{"formula": "BaZn2Ga6", "sg": "P4/mmm, #123", "case": "point defect Ge(Ga) (10-fold site), 1 in 24", "xc": "r2SCAN+SOC", "remark": "doubtful: it includes the strain energy of another functional's geometry", "substitution energy [eV]": 0.5}
{"formula": "rock-salt SnSe", "case": "point defect B(Sn), 1 in 16", "xc": "rev-vdW-DF2", "remark": "doubtful", "substitution energy [eV]": 2.4}
{"formula": "Rb2NbCl6", "sg": "Fm-3m", "case": "Sb substituting for Nb, 1 in 4", "xc": "DFT-HSE06", "substitution energy [eV]": 1.3}
{"formula": "LiZnCl3", "sg": "Cmc21", "case": "Cu substituting for Zn, 1 in 6", "xc": "SevenNet-0+D3(BJ) (machine-learned potential)", "substitution energy [eV]": 2.2}
{"formula": "WP2", "sg": "C2/m", "case": "Y substituting for W, 1 in 12", "xc": "r2SCAN+SOC", "substitution energy [eV]": 0.0}
{"formula": "CaCo2Ga3", "sg": "Cmcm, #63", "case": "point defect Ge(Ga) (9-fold site), 1 in 12", "xc": "DFT-r2SCAN", "substitution energy [eV]": 0.1}
{"formula": "TaTe2Br2", "sg": "C2/m, #12", "case": "point defect Sb(Te) (4-fold site), 1 in 16", "xc": "r2SCAN+rVV10", "substitution energy [eV]": 0.6}
{"formula": "ScZr2Al", "sg": "P4/mmm, #123", "case": "point defect Hf(Zr), 1 in 16", "xc": "DFT-HSE06", "remark": "doubtful: it includes the strain energy of another functional's geometry", "substitution energy [eV]": 0.2}